At the binary-encounter-Bethe (BEB) theory on Hartree-Fock orbitals with an ωB97M-V threshold level, gaseous Si(NMe2)2 (name: bis(dimethylamido)silicon) (remark: not checked against measurements) shows an ionization rate constant Kiz for Maxwellian electrons at Te = 2 eV of 8.9e-16 m³/s, an ionization rate constant Kiz for Maxwellian electrons at Te = 3 eV of 5.3e-15 m³/s, an ionization rate constant Kiz for Maxwellian electrons at Te = 5 eV of 2.9e-14 m³/s and an ionization rate constant Kiz for Maxwellian electrons at Te = 10 eV of 1.4e-13 m³/s.
At the binary-encounter-Bethe (BEB) theory on Hartree-Fock orbitals with an ωB97M-V threshold level, gaseous ReO2 (name: rhenium dioxide) (remark: not checked against measurements; Hartree-Fock's electronic state may differ from DFT's) shows an ionization rate constant Kiz for Maxwellian electrons at Te = 2 eV of 9.9e-17 m³/s, an ionization rate constant Kiz for Maxwellian electrons at Te = 3 eV of 9.2e-16 m³/s, an ionization rate constant Kiz for Maxwellian electrons at Te = 5 eV of 6.9e-15 m³/s and an ionization rate constant Kiz for Maxwellian electrons at Te = 10 eV of 4e-14 m³/s.
According to binary-encounter-Bethe (BEB) theory on Hartree-Fock orbitals with an ωB97M-V threshold, gaseous InF(NH2)2 (name: diamidofluoroindium) (remark: not checked against measurements) has an ionization rate constant Kiz for Maxwellian electrons at Te = 2 eV of 1.7e-16 m³/s, an ionization rate constant Kiz for Maxwellian electrons at Te = 3 eV of 1.4e-15 m³/s, an ionization rate constant Kiz for Maxwellian electrons at Te = 5 eV of 9.8e-15 m³/s and an ionization rate constant Kiz for Maxwellian electrons at Te = 10 eV of 5.5e-14 m³/s.
At the binary-encounter-Bethe (BEB) theory on Hartree-Fock orbitals with an ωB97M-V threshold level, gaseous SiH (name: silylidyne radical) (remark: not checked against measurements) shows an ionization rate constant Kiz for Maxwellian electrons at Te = 2 eV of 6.2e-16 m³/s, an ionization rate constant Kiz for Maxwellian electrons at Te = 3 eV of 3.3e-15 m³/s, an ionization rate constant Kiz for Maxwellian electrons at Te = 5 eV of 1.4e-14 m³/s and an ionization rate constant Kiz for Maxwellian electrons at Te = 10 eV of 5.2e-14 m³/s.
According to binary-encounter-Bethe (BEB) theory on Hartree-Fock orbitals with an ωB97M-V threshold, gaseous HfCl3(NH2) (name: amidotrichlorohafnium) (remark: not checked against measurements; Hartree-Fock's electronic state may differ from DFT's) has an ionization rate constant Kiz for Maxwellian electrons at Te = 2 eV of 2.2e-16 m³/s, an ionization rate constant Kiz for Maxwellian electrons at Te = 3 eV of 2.3e-15 m³/s, an ionization rate constant Kiz for Maxwellian electrons at Te = 5 eV of 1.8e-14 m³/s and an ionization rate constant Kiz for Maxwellian electrons at Te = 10 eV of 1e-13 m³/s.
According to binary-encounter-Bethe (BEB) theory on Hartree-Fock orbitals with an ωB97M-V threshold, gaseous La(iPrCp) (name: (isopropylcyclopentadienyl)lanthanum) (remark: not checked against measurements; its ionization threshold is unsure; Hartree-Fock's electronic state may differ from DFT's; a ground state's spin is unsure; spin-contaminated) has an ionization rate constant Kiz for Maxwellian electrons at Te = 2 eV of 8.8e-15 m³/s, an ionization rate constant Kiz for Maxwellian electrons at Te = 3 eV of 2.8e-14 m³/s, an ionization rate constant Kiz for Maxwellian electrons at Te = 5 eV of 8.6e-14 m³/s and an ionization rate constant Kiz for Maxwellian electrons at Te = 10 eV of 2.6e-13 m³/s.
At the binary-encounter-Bethe (BEB) theory on Hartree-Fock orbitals with an ωB97M-V threshold level, gaseous MoPhF5 (name: pentafluoro(phenyl)molybdenum) (remark: not checked against measurements; Hartree-Fock's electronic state may differ from DFT's) shows an ionization rate constant Kiz for Maxwellian electrons at Te = 2 eV of 2.6e-16 m³/s, an ionization rate constant Kiz for Maxwellian electrons at Te = 3 eV of 2.2e-15 m³/s, an ionization rate constant Kiz for Maxwellian electrons at Te = 5 eV of 1.6e-14 m³/s and an ionization rate constant Kiz for Maxwellian electrons at Te = 10 eV of 9.6e-14 m³/s.
According to binary-encounter-Bethe (BEB) theory on Hartree-Fock orbitals with an ωB97M-V threshold, gaseous tBuBr (name: tert-butyl bromide) (remark: not checked against measurements) has an ionization rate constant Kiz for Maxwellian electrons at Te = 2 eV of 3.9e-16 m³/s, an ionization rate constant Kiz for Maxwellian electrons at Te = 3 eV of 3.1e-15 m³/s, an ionization rate constant Kiz for Maxwellian electrons at Te = 5 eV of 2e-14 m³/s and an ionization rate constant Kiz for Maxwellian electrons at Te = 10 eV of 1e-13 m³/s.
According to binary-encounter-Bethe (BEB) theory on Hartree-Fock orbitals with an ωB97M-V threshold, gaseous SiH(NEt2)2 (name: bis(diethylamido)hydridosilicon) (remark: not checked against measurements) has an ionization rate constant Kiz for Maxwellian electrons at Te = 2 eV of 1.2e-15 m³/s, an ionization rate constant Kiz for Maxwellian electrons at Te = 3 eV of 6.8e-15 m³/s, an ionization rate constant Kiz for Maxwellian electrons at Te = 5 eV of 3.8e-14 m³/s and an ionization rate constant Kiz for Maxwellian electrons at Te = 10 eV of 2e-13 m³/s.
According to binary-encounter-Bethe (BEB) theory on Hartree-Fock orbitals with an ωB97M-V threshold, gaseous ZnF(OH) (name: fluoro(hydroxo)zinc) (remark: not checked against measurements) has an ionization rate constant Kiz for Maxwellian electrons at Te = 2 eV of 3.9e-17 m³/s, an ionization rate constant Kiz for Maxwellian electrons at Te = 3 eV of 4.4e-16 m³/s, an ionization rate constant Kiz for Maxwellian electrons at Te = 5 eV of 3.9e-15 m³/s and an ionization rate constant Kiz for Maxwellian electrons at Te = 10 eV of 2.6e-14 m³/s.
According to binary-encounter-Bethe (BEB) theory on Hartree-Fock orbitals with an ωB97M-V threshold, gaseous NbMe5 (name: pentamethylniobium) (remark: not checked against measurements; Hartree-Fock's electronic state may differ from DFT's) has an ionization rate constant Kiz for Maxwellian electrons at Te = 2 eV of 6.2e-16 m³/s, an ionization rate constant Kiz for Maxwellian electrons at Te = 3 eV of 4.7e-15 m³/s, an ionization rate constant Kiz for Maxwellian electrons at Te = 5 eV of 2.9e-14 m³/s and an ionization rate constant Kiz for Maxwellian electrons at Te = 10 eV of 1.5e-13 m³/s.
At the binary-encounter-Bethe (BEB) theory on Hartree-Fock orbitals with an ωB97M-V threshold level, gaseous Cr(CO)5 (name: pentacarbonylchromium) (remark: not checked against measurements; its ionization threshold is unsure; Hartree-Fock's electronic state may differ from DFT's) shows an ionization rate constant Kiz for Maxwellian electrons at Te = 2 eV of 3.8e-16 m³/s, an ionization rate constant Kiz for Maxwellian electrons at Te = 3 eV of 2.4e-15 m³/s, an ionization rate constant Kiz for Maxwellian electrons at Te = 5 eV of 1.5e-14 m³/s and an ionization rate constant Kiz for Maxwellian electrons at Te = 10 eV of 8.3e-14 m³/s.